1. Ca2Ru3O8 in C2/m: MACE-MPA-0 (machine-learned potential) (remark: without LO-TO splitting) highest zone-center phonon 625 cm⁻¹
2. Ru2FeAl in Fm-3m, no. 225, -1.6% biaxial strain in the (110) plane: HISS (remark: not the ground state) magnetic moment 1.10 μB per atom
3. B2 CaCd in Pm-3m: r2SCAN meta-GGA density of states within about 0.2 eV of the Fermi level 0.599 states/eV per atom, mean Fermi velocity 7.874 10⁵ m/s, energy relative to the Pnma structure -43.11 meV/atom
4. Al3GaSe6 in Cm, no. 8: HSE06 hybrid DFT calculated band gap 2.96 eV
5. Mg2MnCl6 in C2/m, no. 12, spins ferromagnetic: r2SCAN meta-GGA (remark: doubtful: it includes the strain energy of another functional's geometry) formation energy -1.97 eV per atom
6. CBrAs in R3m, no. 160, -0.5% biaxial strain in the (0001) plane: r²SCAN+D3(BJ) volume 29.5 Å³ per atom
7. Ni12AlSi3 in P4/mmm, no. 123: MACE-MPA-0 (machine-learned potential) formation energy -0.44 eV per atom
8. Fe2PdB2 in P4/mbm, no. 127: HSE06 hybrid DFT (remark: doubtful: it includes the strain energy of another functional's geometry) formation energy -0.02 eV per atom